Computed values

1. Au3Yb (space group Pmmn, orthorhombic), (0 0 1) surface plane, 15.6-Å-thick slab: DFT-HSE06 (remark: doubtful: it includes the strain energy of another functional's geometry) surface energy σ 0.8 J/m2
2. Ca2Ag3In2 (space group C2/m), (001) surface, 13.1 Å film: DFT-r2SCAN surface energy σ 0.9 J/m2
3. Au4LaMg2Zn (space group R-3m, rhombohedral), (11-20) surface plane, 6.8-Å-thick slab: DFT-r2SCAN surface energy σ 1.0 J/m2
4. CuHfSi2 (space group P4/nmm, tetragonal), (1 0 0) surface plane, 7.3-Å-thick slab: DFT-HSE06 (remark: doubtful: it includes the strain energy of another functional's geometry) surface energy σ 2.1 J/m2
5. Cu4Pd7Ti (space group P-3m1, trigonal), (10-10) surface plane, 11.1-Å-thick slab: DFT (LDA) (remark: doubtful: it includes the strain energy of another functional's geometry) surface energy σ 2.2 J/m2
6. HgAs2 (space group P-3m1), (11-20) surface, 5.5 Å film: optB88-vdW (remark: doubtful: it includes the strain energy of another functional's geometry) surface energy σ 0.6 J/m2
7. zirconium(IV) sulfide (space group Fd-3m, cubic), (0 0 1) surface plane, 5.1-Å-thick slab: DFT-HSE06 surface energy σ 0.5 J/m2
8. Ca4Sr3 (space group I4/mmm, tetragonal), (1 0 1) surface plane, 9.0-Å-thick slab: PET-MAD-S 1.6 (machine-learned potential) surface energy σ 0.5 J/m2